formula, space group, functional, shear modulus [GPa], Young's modulus [GPa]
Co2ZnB, C2/m, r²SCAN+rVV10, 99, 254
Bi16Ni7MoO48, C2/m, r²SCAN+U, 67, 173